Calculated properties

## delafossite CuYO₂ in R-3m, #166, Ni interstitial defect
r²SCAN results
ΔM_tot of the cell on adding one Ni atom: 0.00 Bohr magnetons

## niobium(III) oxide (Nb₂O₃) in C2/c, #15, Ni interstitial defect
r²SCAN results
ΔM_tot of the cell on adding one Ni atom: 0.00 Bohr magnetons

## cobalt monoboride (CoB) in Pnma, #62, Ni interstitial defect
r²SCAN results
ΔM_tot of the cell on adding one Ni atom: 1.22 Bohr magnetons